Computed values

Formula & Symmetry & System & Method & Result \\
\hline
ordered K0.5Na0.5Sn2 & F-43m & - & r2SCAN & share of sunlight that a flat surface absorbs 11 %; plasmonic quality −ε1/ε2 at 555 nm 4.42; reflectance at 555 nm 89 %; transmittance of daylight through a film 10 nm thick 52 %; contrast of the reflectance between polarisations at 555 nm 0 points; ratio of the second-greatest to the greatest of the three principal plasma energies 1 \\
GaIrGe & F-43m & - & r2SCAN & share of sunlight that a flat surface absorbs 31 %; plasmonic quality −ε1/ε2 at 800 nm 1.85; reflectance at 800 nm 83 %; transmittance of daylight through a film 10 nm thick 37 % \\
In2ZnLi2 & R-3m & - & r2SCAN & share of sunlight that a flat surface absorbs 27 %; plasmonic quality −ε1/ε2 at 300 nm 2.13; reflectance at 300 nm 78 %; transmittance of daylight through a film 10 nm thick 16 %; contrast of the reflectance between polarisations at 300 nm 0 points; ratio of the second-greatest to the greatest of the three principal plasma energies 1 \\
Heusler YPd2Pb & Fm-3m & - & r2SCAN & share of sunlight that a flat surface absorbs 41 %; plasmonic quality −ε1/ε2 at 633 nm 0.86; reflectance at 633 nm 66 %; transmittance of daylight through a film 10 nm thick 48 % \\
In2PdMg2 & P4/mmm & - & r2SCAN+rVV10 & share of sunlight that a flat surface absorbs 16 %; plasmonic quality −ε1/ε2 at 633 nm 1.95; reflectance at 633 nm 86 %; transmittance of daylight through a film 10 nm thick 21 %; contrast of the reflectance between polarisations at 633 nm 2 points; ratio of the second-greatest to the greatest of the three principal plasma energies 1 \\
Al2Cu4Pd & C2/m & - & r2SCAN & share of sunlight that a flat surface absorbs 26 %; plasmonic quality −ε1/ε2 at 800 nm 2.13; reflectance at 800 nm 86 %; transmittance of daylight through a film 10 nm thick 53 %; contrast of the reflectance between polarisations at 800 nm 11 points; ratio of the second-greatest to the greatest of the three principal plasma energies 0.84 \\
AgTe2 & P-3m1 & - & r2SCAN+rVV10 & share of sunlight that a flat surface absorbs 16 %; plasmonic quality −ε1/ε2 at 633 nm 2.08; reflectance at 633 nm 85 %; transmittance of daylight through a film 10 nm thick 29 %; contrast of the reflectance between polarisations at 633 nm 6 points; mean ε2 of the transitions between bands from 800 to 2500 nm 47.0 \\
Mg4BaSi2 & P42/mnm & - & r2SCAN+rVV10 & share of sunlight that a flat surface absorbs 46 %; plasmonic quality −ε1/ε2 at 1550 nm 0.15; reflectance at 1550 nm 58 %; transmittance of daylight through a film 10 nm thick 21 %; contrast of the reflectance between polarisations at 1550 nm 17 points; ratio of the second-greatest to the greatest of the three principal plasma energies 1 \\
PtCaP & P-6m2 & - & r2SCAN+rVV10 & share of sunlight that a flat surface absorbs 46 %; plasmonic quality −ε1/ε2 at 633 nm 0.99; reflectance at 633 nm 59 % \\
PtLu2 & Pnma & - & r2SCAN+rVV10 & share of sunlight that a flat surface absorbs 48 %; plasmonic quality −ε1/ε2 at 633 nm 0.00; reflectance at 633 nm 48 %; contrast of the reflectance between polarisations at 633 nm 4 points \\
Cd2Hg & I4/mmm & - & r2SCAN & share of sunlight that a flat surface absorbs 19 %; plasmonic quality −ε1/ε2 at 633 nm 1.12; reflectance at 633 nm 76 %; transmittance of daylight through a film 10 nm thick 15 %; contrast of the reflectance between polarisations at 633 nm 14 points; ratio of the second-greatest to the greatest of the three principal plasma energies 1 \\
SnInNa2 & P-6m2 & - & r2SCAN+rVV10 & share of sunlight that a flat surface absorbs 49 %; plasmonic quality −ε1/ε2 at 633 nm 0.00; reflectance at 633 nm 42 %; transmittance of daylight through a film 10 nm thick 23 %; contrast of the reflectance between polarisations at 633 nm 17 points \\
CoSbTe & Pmn21 & - & r2SCAN & share of sunlight that a flat surface absorbs 49 %; plasmonic quality −ε1/ε2 at 532 nm 0.00; reflectance at 532 nm 52 %; transmittance of daylight through a film 10 nm thick 16 % \\
Pt4RuTaSi & P4/mmm & wavelength: 633, thickness: 10 & r2SCAN & share of sunlight that a flat surface absorbs 42 %; transmittance of daylight through a film 10 nm thick 13 %; width of the hyperbolic range of photon energy 0.00 eV; contrast of the reflectance between polarisations at 633 nm 17 points \\
MoO2 & Pbcn & - & r2SCAN & share of sunlight that a flat surface absorbs 62 %; transmittance of daylight through a film 200 nm thick 0.0 % \\
AuMg2Ca & Pnma & - & r2SCAN & share of sunlight that a flat surface absorbs 24 %; plasmonic quality −ε1/ε2 at 350 nm 1.46; reflectance at 350 nm 63 %; transmittance of daylight through a film 10 nm thick 33 %; contrast of the reflectance between polarisations at 350 nm 8 points; ratio of the second-greatest to the greatest of the three principal plasma energies 0.80 \\
Mg3V2Al18 & Fd-3m & - & r2SCAN & share of sunlight that a flat surface absorbs 30 %; plasmonic quality −ε1/ε2 at 555 nm 0.13; reflectance at 555 nm 67 %; transmittance of daylight through a film 10 nm thick 9 %; contrast of the reflectance between polarisations at 555 nm 0 points; ratio of the second-greatest to the greatest of the three principal plasma energies 1 \\
ZnBaSb2 & P4/nmm & - & r2SCAN+rVV10 & share of sunlight that a flat surface absorbs 54 %; plasmonic quality −ε1/ε2 at 1550 nm 1.49; reflectance at 1550 nm 67 %; transmittance of daylight through a film 10 nm thick 51 %; contrast of the reflectance between polarisations at 1550 nm 60 points; ratio of the second-greatest to the greatest of the three principal plasma energies 1 \\
Ni2BaP2 & I4/mmm & - & r2SCAN+rVV10 & share of sunlight that a flat surface absorbs 46 %; plasmonic quality −ε1/ε2 at 633 nm 0.15; reflectance at 633 nm 39 %; transmittance of daylight through a film 10 nm thick 53 %; contrast of the reflectance between polarisations at 633 nm 16 points; ratio of the second-greatest to the greatest of the three principal plasma energies 1 \\
Pd3Mg5Ca2 & P4/mbm & - & r2SCAN & share of sunlight that a flat surface absorbs 21 %; plasmonic quality −ε1/ε2 at 633 nm 2.62; reflectance at 633 nm 83 %; transmittance of daylight through a film 10 nm thick 54 %; contrast of the reflectance between polarisations at 633 nm 6 points; ratio of the second-greatest to the greatest of the three principal plasma energies 0.88 \\
Nb3S4 & P63/m & - & r2SCAN & share of sunlight that a flat surface absorbs 58 %; transmittance of daylight through a film 200 nm thick 0.0 %; ratio of the second-greatest to the greatest of the three principal plasma energies 0.32 \\
Ti4MgN5 & Immm & - & r2SCAN & share of sunlight that a flat surface absorbs 43 %; plasmonic quality −ε1/ε2 at 633 nm 0.86; reflectance at 633 nm 49 %; transmittance of daylight through a film 10 nm thick 73 %; contrast of the reflectance between polarisations at 633 nm 25 points; ratio of the second-greatest to the greatest of the three principal plasma energies 0.83 \\
RuMgGe & P4/nmm & - & r2SCAN & share of sunlight that a flat surface absorbs 49 %; plasmonic quality −ε1/ε2 at 633 nm 0.01; reflectance at 633 nm 57 %; transmittance of daylight through a film 10 nm thick 27 %; contrast of the reflectance between polarisations at 633 nm 11 points; ratio of the second-greatest to the greatest of the three principal plasma energies 1 \\
Pt3Mg3Ge2Sb & Imm2 & - & r2SCAN & share of sunlight that a flat surface absorbs 28 %; plasmonic quality −ε1/ε2 at 633 nm 2.38; reflectance at 633 nm 81 %; transmittance of daylight through a film 10 nm thick 64 % \\